Simulation summary

hydroxyl-covered monoclinic HfO<sub>2</sub>(001) with a bridging OH density of 7.6 × 10¹⁴ cm⁻², surface Hf atom (bonded to 6 O, and to Cl of the adsorbate; 1.1 Å below the adsorbate-free surface's top heavy atom) beside the adsorbed product of the step O-H* + AlMe2Cl → O-AlMeCl* + CH4, surface concentration Γ = 0.95 nm⁻² / r2SCAN+rVV10 (remark: the product may have lower forms) / shortest Hf–O bond length: 1.99 angstrom / Hf-O bond length (max): 2.33 angstrom / substrate–adsorbate bond distance d(Hf–Cl): 2.68 angstrom